Computed values

Compound	Symmetry	System	experimental value	Method	Remark	Result
cubic CaSiO₃ perovskite	-	Ta substitutional on Ca, on 1 of 8 sublattice sites	-	DFT (r2SCAN)	doubtful: the cell's symmetry or starting geometry may have kept it from a lower structure	substitution energy 9.76 eV
FePt₂Pd₂Ni₃	P2/m	-	-	optB86b-vdW	-	net magnetic moment 0.79 μB per atom
Hf₃Zr₃GaSb₂	P6̄2m	-	-	PET-OMAD-S (machine-learned potential)	-	volume 21.0 Å³ per atom
LaRuIrP₂	I4̄m2	-	-	DFT-PBEsol	-	density of states within about 0.4 eV of the Fermi level 0.489 states/eV per atom
Rb2TeBr6	I4/m	(101) surface, 6.2 Å film	-	hybrid DFT (HSE06)	-	mean distance to the nearest neighbour 2.896 Å; distance between the film's outermost nuclei 3.156 Å; shortest distance between two atoms 2.705 Å
(112̄0)-oriented Zr₃N₄ surface	R3̄m	5.1 Å slab	bulk Zr3N4 (phase not stated): band gap 2.2 eV (approximate value)	DFT-PBEsol	-	calculated band gap 0.56 eV
(110)-oriented Eu₂RuH₆ surface	Fm3̄m	10.4 Å slab	-	DFT-PBEsol	-	distance between the film's outermost nuclei 9.923 Å; shortest distance between two atoms 1.702 Å
Au₃Ag₂In₄	P3m1	-	-	DFT (r2SCAN)	doubtful	density of states within about 0.2 eV of the Fermi level 0.333 states/eV per atom